DFT-r2SCAN predicts that AlIrF6 in R-3 has a bulk elastic modulus of 55 GPa.
PET-OMAD-S (machine-learned potential) predicts that Ti3Nb3C4Si2 in P3m1 has a bulk elastic modulus of 194 GPa.
PET-OMAD-S (machine-learned potential) gives Sc2Se3 in R-3 a bulk elastic modulus of 45 GPa.
DFT-HSE06 gives CaGeSeO6 in P312 a bulk elastic modulus of 128 GPa.
DFT-PBEsol gives HfZrTi2P2 in I4mm a bulk elastic modulus of 167 GPa.
DFT-r2SCAN predicts that Mo3Pb in Pm-3n has a bulk elastic modulus of 219 GPa.
DFT-PBEsol gives Ba2SrS3 in P-3m1 a bulk elastic modulus of 48 GPa.
DFT-PBEsol gives ZrSnPt6 in Fm-3m a bulk elastic modulus of 240 GPa.
DFT-PBEsol predicts that Cs2HgPbCl6 in Fm-3m has a bulk elastic modulus of 30 GPa.
PET-OMAD-S (machine-learned potential) gives GaAl5Sb6 in Pmm2 a bulk elastic modulus of 47 GPa.
DFT-PBEsol predicts that Mg2Cd3SSe4 in R3m has a bulk elastic modulus of 51 GPa.
DFT-PBEsol gives Be2ZnHgSe4 in I-4 a bulk elastic modulus of 68 GPa.